First-principles data

With DFT-r2SCAN, we obtain for a (001) slab of monoclinic Li11Ti24N36 in No. 10 a surface energy of 0.42 J/m2.